NiRh2 (C2/m), lattice parameters set to Co2Ni values / r²SCAN / density of states N(E) averaged over approximately EF ± 0.2 eV 1.023 states/eV per atom / spin polarization around the Fermi energy -18.56 % / maximum spin magnetic moment on a single atom 0.598 μB
cubic lead hafnate / evGW0@r2SCAN / strong-absorption onset (α = 10 μm⁻¹) 3.900 eV / reflectance at 589 nm 18.36 % / real part of the complex refractive index at 589 nm 2.500 / extinction coefficient k at 589 nm 0.000 / real part of the complex refractive index at 193 nm 2.681 / extinction coefficient k at 193 nm 1.558
AgSnSb (F-43m) / r²SCAN / G_VRH 6.50 GPa / E_Hill 18.84 GPa / C11 87.84 GPa / C12 50.58 GPa / C44 2.61 GPa / Poisson's ratio (Hill) 0.450
HgPbSSe (R-3m) / r²SCAN / mean atomic volume 25 A^3/atom
Cu2Sn2Y (P4/nmm), (001) biaxial strain, ε∥ = +2%, ε⊥ = 0 / HSE12s (remark: doubtful) / density of states N(E) averaged over approximately EF ± 0.2 eV 0.270 states/eV per atom
C20H16Br2 (P-1), ε_biax = +0.8% in the (001) plane / r2SCAN+rVV10 / strain energy Es 0.052 meV/atom / average in-plane stress (tensile positive) 0.145 GPa
Fe3Mn13 (Amm2), (100) biaxial strain, ε∥ = +2.4%, ε⊥ = 0 / GGA-PBEsol (remark: doubtful) / ⟨dNN⟩ 2.466 angstrom / d_min(Mn–first shell) 2.459 angstrom / longest Mn–X distance (X = first-shell neighbor) 2.575 angstrom
L12 TiAl3 (Pm-3m), -0.75% biaxial strain in the (001) plane / HSE / density of states N(E) averaged over approximately EF ± 0.2 eV 0.449 states/eV per atom / ⟨vF⟩ 6.424 10⁵ m/s
γ-silicon nitride (Fd-3m), -1.6% strain applied along the [110] axis / GGA-PBEsol (remark: doubtful) / harmonic average of the effective mass of holes over crystal directions 0.750 m₀
triniobium aluminide (P4/mmm) / AM05 (remark: doubtful) / ⟨vF⟩ 3.430 10⁵ m/s
BaRhSi (P2_13) / r²SCAN / unit cell dimension a 6.641 angstrom / volumetric mass density 6.085 g/cc / ⟨dNN⟩ 2.574 angstrom
Au4Ca5Pd (P4/mmm) / HSE (remark: doubtful: it includes the strain energy of another functional's geometry) / ΔEf -0.7 eV/atom
AgFe8 (I4/mmm) / GGA-PBEsol / unit cell dimension a 8.569 angstrom / lattice constant c 2.891 angstrom / volumetric mass density 8.677 g/cc / ⟨dNN⟩ 2.400 angstrom / d_min(Fe–first shell) 2.303 angstrom / longest Fe–X distance (X = first-shell neighbor) 3.017 angstrom
Al2CuPt (Imm2) / MS-PBEl / density of states N(E) averaged over approximately EF ± 0.2 eV 0.352 states/eV per atom / ⟨vF⟩ 7.422 10⁵ m/s
GaMgRu (Amm2) / HSE / density of states N(E) averaged over approximately EF ± 0.2 eV 0.269 states/eV per atom
BaYPdNiO5 (P4mm) / MACE-MPA-0 (machine-learned potential) / mean atomic volume 14 A^3/atom